* Mo2Se3Te (P3m1), In substituting for Mo (next to 3 Se and 3 Te), 1 in 8: rev-vdW-DF2 calculated gap between filled and empty levels 0.000 eV
* (010) Fe3B4 surface (Immm, orthorhombic), 4.4 Å slab: GAM density of states within about 0.2 eV of the Fermi level 0.767 states/eV per atom, spin polarisation near the Fermi level -68.16 %, largest spin moment on one atom 2.085 μB
* Sc2RuBi (P4/mmm, tetragonal): r2SCAN density of states within about 0.4 eV of the Fermi level 0.342 states/eV per atom
* (010) Ni3Sb2As2 surface (P2_1/c, monoclinic), 15.9 Å slab: HISS calculated band gap 0.00 eV
* SrAg2Al3 (P6/mmm), Cu substituting for Ag, 1 in 12: OFR2 (remark: doubtful: it includes the strain energy of another functional's geometry) substitution energy 0.05 eV
* Sc2TaNbGe2, (001) film, about 15 Å thick, with Ti for the outermost Sc: HSE06 net moment 0.36 μB/atom
* W5Mo3 (R32), (10-10) surface, 6.1 Å film: HSE06 work function 4.47 eV
* Ba3SiCl2 (Immm, orthorhombic), neutral Si vacancy, relative to the pure elements, supercell of 30 atoms: PBEsol defect formation energy 0.92 eV
* BeHg3S4 (I-42m, tetragonal): HSE06 lattice constant a 5.651 Å, lattice constant c 11.19 Å, density 6.870 g/cm³, mean distance to the nearest neighbour 2.289 Å, shortest distance between two atoms 2.128 Å
* InAl5Sb6 (Cm, monoclinic): AM05 calculated widest gap near the Fermi level 0.805 eV, calculated gap between filled and empty levels 0.805 eV
* Zr4Ru3Rh (Amm2, orthorhombic): PET-OMAD-S (machine-learned potential) (remark: doubtful: the cell is unstable against strain in DFT) bulk modulus 174 GPa
* Ca2AlO4 (I4/mmm, tetragonal), Si-for-Al substitution, on 1 of 5 sublattice sites: GAM (remark: doubtful: it includes the strain energy of another functional's geometry) substitution energy -2.20 eV
* AgBC4N4 (P-43m), Se substituting for N, 1 in 16: r2SCAN lattice constant a 5.777 Å, mean distance from the doped site to its nearest neighbour 1.687 Å
* ZnSnSi2O7 (C2/c, monoclinic), neutral Sn self-interstitial, relative to the pure elements, supercell of 44 atoms: AM05 (remark: doubtful: it includes the strain energy of another functional's geometry) defect formation energy 4.02 eV
* ZrAu6Ag (C2/m, monoclinic), neutral Au vacancy (next to 2 Ag, 8 Au and 2 Zr), periodic cell with 32 atoms: optPBE-vdW density of states within about 0.4 eV of the Fermi level 0.421 states/eV per atom
* Au8Ag3In2 (Cmmm, orthorhombic), neutral H interstitial, relative to the pure elements, supercell of 26 atoms: r2SCAN+D4+SOC (remark: doubtful: it includes the strain energy of another functional's geometry) defect formation energy 0.53 eV
* Ta2Se3Te (P-6m2), neutral O interstitial, 36-atom cell: SG4 (remark: doubtful: the cells may differ in a second way, such as a distortion that only some of them made, so their differences needn't come from the stated change) density of states within about 0.4 eV of the Fermi level 0.654 states/eV per atom
* (010) La6NSe3S2 surface (C2/m, monoclinic), 18.4 Å slab: WC (remark: doubtful: it includes the strain energy of another functional's geometry) surface energy 1.02 J/m2
* Sc3SnN2 (P6_3/mmc, hexagonal), neutral Sn self-interstitial, periodic cell with 36 atoms: HSE06 density of states within about 0.4 eV of the Fermi level 0.221 states/eV per atom
* AgCuIn2Se4 (I-42m, tetragonal): PET-OMAD-S (machine-learned potential) lowest optical phonon at the zone centre (negative if imaginary) 38.59 cm⁻¹
* Ge2N2O (Cm, monoclinic), Ag-for-Ge substitution, on 1 of 12 sublattice sites: DD-RSH-CAM calculated gap between filled and empty levels 2.761 eV, net spin moment of the cell 1 μB, largest spin moment on one atom 0.554 μB
* (010) Fr4RbBr5 surface (Immm, orthorhombic), 10.9 Å slab: optPBE-vdW calculated band gap 3.62 eV
* Heusler NbCo2Al (Fm-3m), Mg substituting for Co, 25% Mg: r2SCAN density of states within about 0.4 eV of the Fermi level 0.322 states/eV per atom, spin polarisation near the Fermi level 67.37 %, net spin moment of the cell 2.995 μB, largest spin moment on one atom 1.449 μB
* Al (aluminum), thin (0001)-oriented layer, about 14 Å thick, with indium in place of the outermost aluminum: HSE06 work function 3.84 eV